| formula | space group | case | theory | remark | LTC at 300 K with a 20 nm boundary MFP [W/m·K] | LTC at 300 K with a 100 nm boundary MFP [W/m·K] | LTC at 300 K with a 1000 nm boundary MFP [W/m·K] |
|---|---|---|---|---|---|---|---|
| 3C-SiC | F-43m | Ca on C's site, charge +3, 1 unpaired electron, Ca relaxed off the site, no free-carrier scattering, 1e20 defects/cm³ | r2SCAN + T-matrix and Boltzmann transport | this method missed its lab check on dopants that give free carriers; the defect's scattering is probably a little low; leaves out scattering by the defect's spin or reorientation; may not be converged in the phonon mesh | 25.3 | 48.8 | 75.9 |